{"formula": "LaLuGeI2", "case": "atomically thin sheet, two monolayers in the same orientation, iodine above lutetium", "xc": "PBEsol+D3(BJ)", "remark": "doubtful: the smearing may have much effect on the result", "VBM depth below vacuum [eV]": 4.44}
{"formula": "hafnium diselenide (HfSe2)", "case": "atomically thin sheet, double layer, 180° relative rotation, Se facing a hollow of the other layer", "xc": "optB86b-vdW", "VBM depth below vacuum [eV]": 6.21}
{"formula": "nickel(II) bromide (NiBr2)", "case": "atomically thin sheet, bilayer, 180° twist, Br above subsurface Br", "xc": "LDA", "VBM depth below vacuum [eV]": 6.03}
{"formula": "tin disulfide (SnS2)", "case": "atomically thin sheet, two monolayers in the same orientation, sulfur above tin", "xc": "PBE+D3(BJ)", "VBM depth below vacuum [eV]": 6.73}
{"formula": "InGaTe2", "case": "atomically thin sheet, untwisted bilayer, Te facing a hollow of the other layer", "xc": "HSEsol", "remark": "doubtful", "VBM depth below vacuum [eV]": 5.48}
{"formula": "zirconium disulfide (ZrS2)", "case": "atomically thin sheet, double layer, interlayer rotation 180°, S at the Zr top site", "xc": "LDA+SOC", "remark": "doubtful", "VBM depth below vacuum [eV]": 6.50}
{"formula": "platinum disulfide (PtS2)", "case": "atomically thin sheet, bilayer, 180° twist, S above subsurface S", "xc": "LDA", "remark": "doubtful", "VBM depth below vacuum [eV]": 5.90}
{"formula": "PtSSe", "case": "atomically thin sheet, 2L, θ = 180°, Se atop Se", "xc": "HSEsol", "remark": "doubtful", "VBM depth below vacuum [eV]": 6.43}
{"formula": "WSeTe", "case": "atomically thin sheet, double layer, 180° relative rotation, Se facing a hollow of the other layer", "xc": "HSE03", "remark": "doubtful", "VBM depth below vacuum [eV]": 4.27}
{"formula": "MoTe2", "case": "sheet, two layers, turned 180°, Te over Mo", "xc": "HSE06@PBE", "remark": "doubtful: the step to a band edge, which was taken from another method's bands, may not hold here", "VBM depth below vacuum [eV]": 4.80}
{"formula": "tungsten diselenide (WSe2)", "case": "atomically thin sheet, 2L, θ = 180°, Se atop Se", "xc": "rev-vdW-DF2", "VBM depth below vacuum [eV]": 5.32}
{"formula": "WSSe", "case": "atomically thin sheet, double layer, interlayer rotation 180°, S at the W top site", "xc": "PBE", "remark": "doubtful", "VBM depth below vacuum [eV]": 4.18}
{"formula": "titanium diselenide (TiSe2)", "case": "atomically thin sheet, 2L, parallel orientation, Se eclipsing Se", "xc": "PBE+D3(BJ)", "VBM depth below vacuum [eV]": 5.95}
{"formula": "ZrSSe", "case": "atomically thin sheet, double layer, interlayer rotation 180°, Se at the S top site", "xc": "r2SCAN", "remark": "doubtful", "VBM depth below vacuum [eV]": 5.91}
{"formula": "tungsten disulfide (WS2)", "case": "atomically thin sheet, 2L, parallel orientation, S eclipsing S", "xc": "PBE+D3(BJ)", "VBM depth below vacuum [eV]": 5.50}
{"formula": "SnZnSe2", "case": "atomically thin sheet, 2L, θ = 180°, Se atop Se", "xc": "PBE+D3", "remark": "doubtful", "VBM depth below vacuum [eV]": 6.16}